When a sheet of Ti2Sn2S4TeSe3 is calculated with PW91, the DOS near EF (about ±0.4 eV) is 0.301 states/eV per atom. We ran DFT-PBEsol on orthorhombic Cs4Ba3Na5 (space group Amm2) and found that its average volume per atom is 57.1 Å³ per atom. We ran RPBE on orthorhombic SnSi3(100) surface (space group Pmma) (H-passivated thin film, t = 7.9 Å) (remark: doubtful: it includes the strain energy of another functional's geometry) and found that its surface energy referenced to the bulk and molecular H2 is 0.071 J/m². When an isolated sheet of SnGeSe4 is calculated with DFT-PBE (remark: doubtful: it includes the strain energy of another functional's geometry), the formation energy is -0.21 eV/atom. We ran DFT (LDA) on rock salt lithium hydride(110) surface (11.4-Å-thick slab) (remark: doubtful: it includes the strain energy of another functional's geometry) and found that its surface energy γ is 0.88 J/m². We ran DFT (LDA) on an isolated sheet of triclinic Sn3Se2S4 (space group P-1) (2 monolayers) and found that its computed band gap Eg is 1.08 eV. When W3Mo3B2P2 (space group Amm2) is calculated with TPSS (remark: doubtful: it includes the strain energy of another functional's geometry), the formation energy is -0.25 eV/atom. We ran DFT-PBE on a neutral Ge vacancy in a sheet of GaGeTe (24-atom cell) (remark: doubtful) and found that its work function is 4.62 eV. We ran DFT-r2SCAN on an isolated sheet of BP (boron monophosphide) and found that its lattice parameter a is 3.201 Å and its geometric thickness (center to center of the outermost atoms) is 0.000 Å. We ran AM05 on orthorhombic In2GaAs3(100) surface (space group Imm2) (4.2-Å-thick slab) and found that its ionization potential (IP) is 5.01 eV. When neutral C_B (next to 2 B and 1 C) in orthorhombic CsB3C5 (space group Amm2) (36-atom supercell, elemental reference states) is calculated with DFT (LDA) (remark: doubtful: it includes the strain energy of another functional's geometry), the energy of formation is -1.65 eV. When Ga3Al2PSb3As (space group Cm) is calculated with PET-OMat-S (machine-learned potential), the formation energy is -0.24 eV/atom. We ran revPBE on trigonal Mg6SeTe5(10-10) surface (space group P-3m1) (10.7-Å-thick slab) and found that its ionization potential (IP) is 4.58 eV. When a slab cut parallel to the (100) plane of SrSnP (~9 Å thick, indexed on the ordered crystal's axes) is calculated with DFT-PBE, the work function is 3.32 eV. When the (010) surface of Ga3P2As (space group Imm2) (17.5 Å film) is calculated with DFT (LDA), the electron affinity (EA) is 4.37 eV. We ran DFT-PBEsol on neutral v_Ti (site 1 of 3) in tetragonal Ba2SrTi3O9 (space group P4mm) (periodic cell with 30 atoms) (remark: doubtful) and found that its total spin magnetic moment of the cell is 0.026 μB and its highest spin moment of any atom is 0.023 μB.